Calculated properties

non-crystalline In–Ga–Zn oxide with [In]:[Ga]:[Zn] = 4:1:1, In atom (bonded to 6 O; 2.79 Å from the defect) at interstitial H (charge +1; as a hydroxyl; nearest metals Ga at 2.7 Å, Ga at 2.7 Å, In at 2.8 Å, In at 2.8 Å and In at 3.0 Å) by r2SCAN meta-GGA (remark: such values missed their lab check, which had only other elements; a learned potential made the glass) => ¹¹⁵In quadrupolar coupling constant C_Q 237 MHz, quadrupole asymmetry parameter η 0.53
In-Zn-O in the amorphous phase (In:Zn at. ratio 1:1), In atom (bonded to 6 O at 2.14 to 2.37 Å), quenched, defect-free, sample ID 6 by r2SCAN with semicore states (remark: such values missed their lab check, which had only other elements; a learned potential made the glass) => ¹¹⁵In quadrupolar coupling constant C_Q -135 MHz
non-crystalline In–Ga–Zn oxide with [In]:[Ga]:[Zn] = 3:2:1, In atom (bonded to 6 O; to 5 O without the defect; 2.54 Å from the defect) at an O vacancy (charge +2; the missing O was bonded to 2 In and 1 Ga; nearest metals Ga at 2.3 Å, In at 2.5 Å, In at 2.6 Å, Zn at 2.9 Å and In at 3.1 Å) by LAK on r2SCAN geometries (remark: such values missed their lab check, which had only other elements; a learned potential made the glass) => ¹¹⁵In quadrupolar coupling constant C_Q 285 MHz
non-crystalline In–Ga–Zn oxide with [In]:[Ga]:[Zn] = 2:3:1, In atom (with a share of the trapped electrons; neighbours O at 2.13, 2.20, 2.37 and 2.42 Å; nearest metal Zn at 2.82 Å; 5.24 Å from the defect) at interstitial H (charge -1; as a hydroxyl; nearest metals Ga at 2.5 Å, In at 2.7 Å, In at 2.8 Å, In at 3.0 Å and Ga at 3.0 Å) by LAK on r2SCAN geometries (remark: such values missed their lab check, which had only other elements; a learned potential made the glass; it may ionize in a larger cell; metals trap two of the electrons, and in HSE06 such forms are almost never as stable as charge +1) => ¹¹⁵In quadrupolar coupling constant C_Q -280 MHz, quadrupole asymmetry parameter η 0.34
amorphous In-Ga-Zn oxide (In:Ga:Zn = 5:1:6), In atom (bonded to 5 O; 2.74 Å from the defect) at an O vacancy holding two H (charge 0; as one H on metal and a hydroxyl; the missing O was bonded to 2 In and 1 Ga; nearest metals Ga at 1.9 Å, In at 2.3 Å, In at 2.5 Å, Zn at 3.2 Å and Zn at 3.8 Å) by r2SCAN meta-GGA (remark: such values missed their lab check, which had only other elements; a learned potential made the glass; it may ionize in a larger cell) => ¹¹⁵In quadrupolar coupling constant C_Q 185 MHz, quadrupole asymmetry parameter η 0.74
non-crystalline In–Ga–Zn oxide with [In]:[Ga]:[Zn] = 3:1:2, In atom (neighbours O at 2.13, 2.16, 2.16, 2.24, 2.27 and 2.28 Å; nearest metal Ga at 2.94 Å; 1.95 Å from the defect) at an O vacancy (charge +2; the missing O was bonded to 2 In, 1 Ga and 1 Zn; nearest metals In at 1.9 Å, Ga at 2.0 Å, In at 2.6 Å, In at 2.9 Å and Zn at 3.2 Å) by HSE06 on r2SCAN geometries (remark: such values missed their lab check, which had only other elements; a learned potential made the glass; includes a lasting rearrangement of the glass) => ¹¹⁵In quadrupolar coupling constant C_Q 251 MHz, quadrupole asymmetry parameter η 0.58
In-Zn-O in the amorphous phase (In:Zn at. ratio 1:2), In atom (bonded to 5 O; to 4 O without the defect; 3.26 Å from the defect) at an O vacancy (charge +2; the missing O was bonded to 1 In and 3 Zn; nearest metals Zn at 1.8 Å, In at 2.5 Å, Zn at 2.5 Å, Zn at 2.6 Å and In at 3.3 Å) by r2SCAN meta-GGA (remark: such values missed their lab check, which had only other elements; a learned potential made the glass; includes a lasting rearrangement of the glass) => ¹¹⁵In quadrupolar coupling constant C_Q -218 MHz, quadrupole asymmetry parameter η 0.63
amorphous In-Ga-Zn oxide (In:Ga:Zn = 1:4:1), In atom (bonded to 6 O at 2.10 to 2.25 Å), defect-free, quenched sample 4 by r2SCAN with semicore states (remark: such values missed their lab check, which had only other elements; a learned potential made the glass) => ¹¹⁵In quadrupolar coupling constant C_Q -68 MHz
amorphous In2O3, In atom (bonded to 5 O at 2.07 to 2.20 Å) (the higher in coupling of 2 such), defect-free, quenched sample 6 by r2SCAN with semicore states (remark: such values missed their lab check, which had only other elements; a learned potential made the glass) => ¹¹⁵In quadrupolar coupling constant C_Q -200 MHz
amorphous In-Zn oxide (In:Zn = 5:1), In atom (bonded to 6 O at 2.07 to 2.39 Å) (the higher in coupling of 2 such), defect-free, quenched sample 3 by LAK on r2SCAN geometries (remark: such values missed their lab check, which had only other elements; a learned potential made the glass; the sign means little, as η is near 1) => ¹¹⁵In quadrupolar coupling constant C_Q -93 MHz
In-Zn-O in the amorphous phase (In:Zn at. ratio 2:1), In atom (with a share of the trapped electrons; neighbours O at 2.11, 2.21, 2.27 and 2.52 Å; nearest metal In at 2.86 Å; 1.65 Å from the defect) at an O vacancy (charge 0; the missing O was bonded to 3 In and 1 Zn; nearest metals In at 1.6 Å, Zn at 1.8 Å, In at 2.0 Å, In at 2.9 Å and In at 3.7 Å) by LAK on r2SCAN geometries (remark: such values missed their lab check, which had only other elements; a learned potential made the glass; includes a lasting rearrangement of the glass; the sign means little, as η is near 1) => ¹¹⁵In quadrupolar coupling constant C_Q -327 MHz, quadrupole asymmetry parameter η 0.94
amorphous In-Ga-Zn oxide (In:Ga:Zn = 2:1:2), In atom (with a share of the trapped electrons; neighbours O at 2.06, 2.22, 2.22 and 2.25 Å; nearest metal In at 2.84 Å; 2.06 Å from the defect) at an O vacancy with one H 2.9 Å away (charge -1; as H on metal; the missing O was bonded to 2 Ga and 1 Zn; the metals nearest to the vacant site are In at 2.1 Å, In at 2.1 Å, Zn at 2.2 Å, Zn at 3.3 Å and Ga at 3.4 Å) by LAK on r2SCAN geometries (remark: such values missed their lab check, which had only other elements; a learned potential made the glass; it may ionize in a larger cell; metals trap two of the electrons, and in HSE06 such forms are almost never as stable as charge +1; includes a lasting rearrangement of the glass) => ¹¹⁵In quadrupolar coupling constant C_Q -201 MHz, quadrupole asymmetry parameter η 0.41
In-Ga-O in the amorphous phase (In:Ga at. ratio 1:5), In atom (bonded to 6 O; 3.46 Å from the defect) at interstitial H (charge +1; as a hydroxyl; nearest metals Ga at 2.4 Å, Ga at 2.5 Å, Ga at 2.6 Å, Ga at 3.0 Å and Ga at 3.4 Å) by HSE06 on r2SCAN geometries (remark: such values missed their lab check, which had only other elements; a learned potential made the glass) => ¹¹⁵In quadrupolar coupling constant C_Q 200 MHz
non-crystalline In–Ga–Zn oxide with [In]:[Ga]:[Zn] = 2:1:3, In atom (bonded to 5 O; 3.34 Å from the defect) at interstitial H (charge +1; as a hydroxyl; nearest metals Zn at 2.4 Å, In at 2.5 Å, Zn at 2.7 Å, In at 2.7 Å and Ga at 3.0 Å) by LAK on r2SCAN geometries (remark: such values missed their lab check, which had only other elements; a learned potential made the glass; includes a lasting rearrangement of the glass) => ¹¹⁵In quadrupolar coupling constant C_Q -159 MHz
In-Ga-O in the amorphous phase (In:Ga at. ratio 1:2), In atom (bonded to 5 O; to 6 O without the defect; 2.37 Å from the defect) at an O vacancy (charge +2; the missing O was bonded to 3 In and 1 Ga; nearest metals Ga at 2.3 Å, In at 2.3 Å, In at 2.4 Å, In at 2.7 Å and Ga at 2.9 Å) by LAK on r2SCAN geometries (remark: such values missed their lab check, which had only other elements; a learned potential made the glass) => ¹¹⁵In quadrupolar coupling constant C_Q 234 MHz
In-Zn-O in the amorphous phase (In:Zn at. ratio 1:5), In atom (with a share of the trapped electrons; neighbours O at 2.16, 2.17 and 2.21 Å; nearest metal Zn at 2.77 Å; 1.7 Å from the defect) at an O vacancy (charge 0; the missing O was bonded to 2 In and 2 Zn; nearest metals In at 1.7 Å, Zn at 1.9 Å, Zn at 2.1 Å, In at 2.9 Å and Zn at 3.2 Å) by HSE06 on r2SCAN geometries (remark: such values missed their lab check, which had only other elements; a learned potential made the glass; it may ionize in a larger cell) => ¹¹⁵In quadrupolar coupling constant C_Q 356 MHz, quadrupole asymmetry parameter η 0.35
In-Ga-O in the amorphous phase (In:Ga at. ratio 1:1), In atom (bonded to 5 O; 3.78 Å from the defect) at interstitial H (charge -1; as H on metal; nearest metals In at 1.7 Å, Ga at 2.7 Å, In at 2.8 Å, Ga at 2.8 Å and Ga at 3.4 Å) by LAK on r2SCAN geometries (remark: such values missed their lab check, which had only other elements; a learned potential made the glass; usually not the lowest form at this charge) => ¹¹⁵In quadrupolar coupling constant C_Q 143 MHz
non-crystalline In–Ga–Zn oxide with [In]:[Ga]:[Zn] = 10:1:1, In atom (bonded to 6 O at 2.06 to 2.29 Å) (the lower in coupling of 2 such), quenched, defect-free, sample ID 5 by LAK on r2SCAN geometries (remark: such values missed their lab check, which had only other elements; a learned potential made the glass) => ¹¹⁵In quadrupolar coupling constant C_Q -192 MHz
a-InGaZnO4 obtained at a quenching rate of 3 K ps⁻¹, In atom (with a share of the trapped electrons; neighbours O at 2.24, 2.29 and 2.39 Å; nearest metal Zn at 3.03 Å; 4.14 Å from the defect) at interstitial H (charge -1; as a hydroxyl; nearest metals Ga at 2.4 Å, Ga at 2.4 Å, Zn at 2.6 Å, Ga at 3.2 Å and Ga at 3.3 Å) by HSE06 on r2SCAN geometries (remark: such values missed their lab check, which had only other elements; a learned potential made the glass; it may ionize in a larger cell; metals trap two of the electrons, and in HSE06 such forms are almost never as stable as charge +1) => ¹¹⁵In quadrupolar coupling constant C_Q 395 MHz, quadrupole asymmetry parameter η 0.40
amorphous In-Ga-Zn oxide (In:Ga:Zn = 5:1:3), In atom (bonded to 5 O at 2.03 to 2.24 Å), defect-free, quenched sample 6 by LAK on r2SCAN geometries (remark: such values missed their lab check, which had only other elements; a learned potential made the glass) => ¹¹⁵In quadrupolar coupling constant C_Q -318 MHz
non-crystalline In–Ga–Zn oxide with [In]:[Ga]:[Zn] = 1:2:1, In atom (bonded to 6 O; 3.47 Å from the defect) at interstitial H (charge -1; as a hydroxyl; nearest metals Ga at 2.3 Å, Ga at 2.4 Å, In at 2.5 Å, Ga at 2.6 Å and In at 2.9 Å) by LAK on r2SCAN geometries (remark: such values missed their lab check, which had only other elements; a learned potential made the glass; metals trap two of the electrons, and in HSE06 such forms are almost never as stable as charge +1; includes a lasting rearrangement of the glass) => ¹¹⁵In quadrupolar coupling constant C_Q 280 MHz
non-crystalline In–Ga–Zn oxide with [In]:[Ga]:[Zn] = 2:1:1, In atom (bonded to 6 O at 2.11 to 2.23 Å), quenched, defect-free, sample ID 8 by LAK on r2SCAN geometries (remark: such values missed their lab check, which had only other elements; a learned potential made the glass; the sign means little, as η is near 1) => ¹¹⁵In quadrupolar coupling constant C_Q -145 MHz
In-Ga-O in the amorphous phase (In:Ga at. ratio 2:1), In atom (bonded to 6 O; 2.75 Å from the defect) at interstitial H (charge +1; as a hydroxyl; nearest metals In at 2.6 Å, In at 2.6 Å, In at 2.8 Å, Ga at 2.8 Å and Ga at 3.0 Å) by r2SCAN meta-GGA (remark: such values missed their lab check, which had only other elements; a learned potential made the glass) => ¹¹⁵In quadrupolar coupling constant C_Q 182 MHz, quadrupole asymmetry parameter η 0.80
amorphous In-Ga-Zn oxide (In:Ga:Zn = 3:1:1), In atom (bonded to 4 O at 2.01 to 2.08 Å), defect-free, quenched sample 5 by r2SCAN with semicore states (remark: such values missed their lab check, which had only other elements; a learned potential made the glass) => ¹¹⁵In quadrupolar coupling constant C_Q 279 MHz